{"compound": "orthorhombic Ti3SnO", "space_group": "Cmcm, No. 63", "method": "LDA", "density [g/cm³]": 6.55, "energy above competing phases [meV/atom]": 16, "states at Fermi level [per eV per atom]": 0.75}
{"compound": "monoclinic barium bromosilicate", "space_group": "C2/c, No. 15", "method": "r2SCAN+rVV10", "density [g/cm³]": 4.88, "energy above competing phases [meV/atom]": -6, "cohesive energy [eV/atom]": 5.17}
{"compound": "cubic Cd3BeTe4", "space_group": "P-43m, No. 215", "method": "r2SCAN+rVV10", "density [g/cm³]": 5.69, "energy above competing phases [meV/atom]": 29, "cohesive energy [eV/atom]": 2.69}
{"compound": "cubic gold", "space_group": "Fm-3m, No. 225", "method": "r2SCAN", "density [g/cm³]": 18.65, "energy above competing phases [meV/atom]": 2, "cohesive energy [eV/atom]": 3.42, "states at Fermi level [per eV per atom]": 0.27, "observed": "density 19.32 g/cm³ (cast), cohesive energy 3.81 eV per atom (0 K)"}
{"compound": "Li3Rh2Zn4", "space_group": "P-3m1", "method": "BEEF-vdW", "density [g/cm³]": 6.37, "energy above competing phases [meV/atom]": 2, "states at Fermi level [per eV per atom]": 0.34}
{"compound": "Sr4Al6O12Te sodalite", "method": "r2SCAN", "density [g/cm³]": 3.33, "energy above competing phases [meV/atom]": -14, "cohesive energy [eV/atom]": 6.06}
{"compound": "monoclinic CuNbO3", "space_group": "C2/m, No. 12", "method": "r2SCAN+rVV10", "density [g/cm³]": 5.11, "energy above competing phases [meV/atom]": 52, "cohesive energy [eV/atom]": 6.03}
{"compound": "CsCl-type LaZn", "space_group": "Pm-3m", "method": "r2SCAN+rVV10", "density [g/cm³]": 6.53, "energy above competing phases [meV/atom]": -5, "cohesive energy [eV/atom]": 3.27, "states at Fermi level [per eV per atom]": 0.96}
{"compound": "Ir6Al19", "space_group": "C2/m", "method": "r2SCAN", "density [g/cm³]": 6.99, "energy above competing phases [meV/atom]": 35, "cohesive energy [eV/atom]": 5.12, "states at Fermi level [per eV per atom]": 0.20}
{"compound": "tetragonal La3Mg3Ru2", "space_group": "P4/mmm, No. 123", "method": "r2SCAN", "density [g/cm³]": 5.74, "energy above competing phases [meV/atom]": 119, "cohesive energy [eV/atom]": 3.81, "states at Fermi level [per eV per atom]": 0.48}
{"compound": "Be8Sn7SiAs16", "space_group": "I-4", "method": "r2SCANh", "density [g/cm³]": 5.10, "energy above competing phases [meV/atom]": 8}
{"compound": "orthorhombic NiGaSn", "space_group": "Cmce, No. 64", "method": "r2SCAN", "density [g/cm³]": 8.12, "energy above competing phases [meV/atom]": 132, "cohesive energy [eV/atom]": 3.74, "states at Fermi level [per eV per atom]": 0.31}
{"compound": "orthorhombic Ba6AgIn3", "space_group": "Amm2, No. 38", "method": "r2SCAN+rVV10", "density [g/cm³]": 4.99, "energy above competing phases [meV/atom]": 62, "cohesive energy [eV/atom]": 2.82, "states at Fermi level [per eV per atom]": 0.70}
{"compound": "tetragonal La5Pd2Sb", "space_group": "I4/mcm, No. 140", "method": "r2SCAN", "density [g/cm³]": 7.16, "energy above competing phases [meV/atom]": 45, "cohesive energy [eV/atom]": 4.59, "states at Fermi level [per eV per atom]": 0.93}
{"compound": "1T-titanium(IV) telluride", "space_group": "P-3m1, No. 164", "method": "r2SCAN", "density [g/cm³]": 5.82, "cohesive energy [eV/atom]": 3.90, "states at Fermi level [per eV per atom]": 0.385, "observed": "density 6.34 g/cm³ (hexagonal), cohesive energy 3.84 eV per atom (heats of formation)"}
{"compound": "orthorhombic RbY2CuS4", "space_group": "Cmcm, No. 63", "method": "r2SCAN+rVV10", "density [g/cm³]": 4.09, "energy above competing phases [meV/atom]": -24, "cohesive energy [eV/atom]": 5.17}
{"compound": "monoclinic Na4Ti5O12", "space_group": "C2/m, No. 12", "method": "r2SCAN", "density [g/cm³]": 3.35, "energy above competing phases [meV/atom]": 96, "cohesive energy [eV/atom]": 5.83}
{"compound": "SrCu4Au8", "space_group": "I4/mmm", "method": "r2SCAN", "density [g/cm³]": 14.40, "energy above competing phases [meV/atom]": 5, "cohesive energy [eV/atom]": 3.69, "states at Fermi level [per eV per atom]": 0.25}
{"compound": "monoclinic SrMnN2", "space_group": "P2_1/c, No. 14", "method": "r2SCAN", "density [g/cm³]": 4.91, "energy above competing phases [meV/atom]": 31, "cohesive energy [eV/atom]": 4.46}
{"compound": "monoclinic Ag2GaAlO4", "space_group": "P2/m, No. 10", "method": "r2SCAN", "density [g/cm³]": 6.80, "energy above competing phases [meV/atom]": 7, "cohesive energy [eV/atom]": 4.74}
{"compound": "orthorhombic Ba(OH)2·3H2O", "space_group": "Pnma, No. 62", "method": "r2SCAN", "density [g/cm³]": 2.95, "energy above competing phases [meV/atom]": -11, "cohesive energy [eV/atom]": 3.88}
{"compound": "cubic GGG", "space_group": "Ia-3d, No. 230", "method": "r2SCAN", "density [g/cm³]": 7.10, "energy above competing phases [meV/atom]": -44, "cohesive energy [eV/atom]": 5.79, "observed": "density 7.093 g/cm³ (cubic)"}
{"compound": "monoclinic bismuth manganese trioxide", "space_group": "C2/c, No. 15", "method": "r2SCAN+U", "density [g/cm³]": 8.30, "energy above competing phases [meV/atom]": 23, "observed": "BiMnO3 (perovskite): density 8.43 g/cm³ (from unit-cell volume)"}
{"compound": "tetragonal CeNiB4", "space_group": "I4/mmm, No. 139", "method": "r2SCAN", "density [g/cm³]": 6.50, "energy above competing phases [meV/atom]": -16, "cohesive energy [eV/atom]": 6.18, "states at Fermi level [per eV per atom]": 0.69}
{"compound": "trigonal AlGeSb", "space_group": "P-3m1, No. 164", "method": "r2SCAN+rVV10", "density [g/cm³]": 4.46, "energy above competing phases [meV/atom]": 155, "cohesive energy [eV/atom]": 3.54, "states at Fermi level [per eV per atom]": 0.05}
{"compound": "B2 TaRu", "space_group": "Pm-3m, No. 221", "method": "r2SCAN", "density [g/cm³]": 14.84, "cohesive energy [eV/atom]": 7.46, "states at Fermi level [per eV per atom]": 0.993, "observed": "TaRu (L1_0, P4/mmm): density 14.83 g/cm³"}
{"compound": "β-plumbic oxide", "space_group": "P4_2/mnm, No. 136", "system": "without spin polarization", "method": "r2SCAN", "density [g/cm³]": 9.39, "cohesive energy [eV/atom]": 3.80, "states at Fermi level [per eV per atom]": 0.043, "observed": "PbO2 (P42/mnm): cohesive energy 3.34 eV per atom (heats of formation); PbO2 (plattnerite, P42/mnm): density 9.64 g/cm³"}
{"compound": "tetragonal KAuO", "space_group": "I4/mmm, No. 139", "method": "r2SCAN", "density [g/cm³]": 6.44, "energy above competing phases [meV/atom]": -57, "cohesive energy [eV/atom]": 3.33}
{"compound": "tetragonal Sc4HfN4", "space_group": "I4/m, No. 87", "method": "r2SCAN", "density [g/cm³]": 5.97, "energy above competing phases [meV/atom]": 58, "cohesive energy [eV/atom]": 6.52, "states at Fermi level [per eV per atom]": 0.26}
{"compound": "tetragonal Tm2SnTe", "space_group": "I4_1/amd, No. 141", "method": "r2SCAN+rVV10", "density [g/cm³]": 8.56, "energy above competing phases [meV/atom]": -8, "states at Fermi level [per eV per atom]": 0.14}
{"compound": "Ge2Sb2Se5", "space_group": "P21/m", "method": "r2SCAN+rVV10", "density [g/cm³]": 5.71, "energy above competing phases [meV/atom]": 37, "cohesive energy [eV/atom]": 3.26}
{"compound": "orthorhombic Rh2InSi", "space_group": "Pmmn, No. 59", "method": "r2SCAN+rVV10", "density [g/cm³]": 8.90, "energy above competing phases [meV/atom]": 24, "cohesive energy [eV/atom]": 5.45, "states at Fermi level [per eV per atom]": 0.29}